Computed values

At the RPBE on r²SCAN geometries level, solute Pt atoms in W (tungsten) (Pm-3n, #223) (remark: the same calculation in r2SCAN missed its lab check on differences between solutes) shows an equilibrium vacancy-mechanism diffusion activation energy Q, measured from its lowest-energy site of 6.45 eV.

According to r²SCAN, solute Ir atoms in Hf (hafnium) (P6$_3$/mmc, #194) (remark: this method missed its lab check on differences between solutes) has an equilibrium vacancy-mechanism diffusion activation energy Q, measured from its lowest-energy site of 3.31 eV.

According to r²SCAN, solute Be atoms in Au (gold) (Fm-3m, #225) (remark: this method missed its lab check on differences between solutes) has an equilibrium vacancy-mechanism diffusion activation energy Q, measured from its lowest-energy site of 0.45 eV.

At the r²SCAN level, solute Ta atoms in Os (osmium) (P6$_3$/mmc, #194) (remark: this method missed its lab check on differences between solutes) shows an equilibrium vacancy-mechanism diffusion activation energy Q, measured from its lowest-energy site of 6.32 eV.

According to r²SCAN, solute K atoms in Ta (tantalum) (Im-3m, #229) (remark: this method missed its lab check on differences between solutes; may not be converged with the cell's size; this route is in doubt) has an equilibrium vacancy-mechanism diffusion activation energy Q, measured from its lowest-energy site of 2.93 eV.

At the RPBE on r²SCAN geometries level, dissolved Fe in Zr (P63/mmc) (remark: the same calculation in r2SCAN missed its lab check on differences between solutes) shows an equilibrium vacancy-mechanism diffusion activation energy Q, measured from its lowest-energy site of 2.68 eV.

According to r²SCAN, dissolved Rh in Cu (Fm-3m) (remark: this method missed its lab check on differences between solutes) has an equilibrium vacancy-mechanism diffusion activation energy Q, measured from its lowest-energy site of 2.41 eV.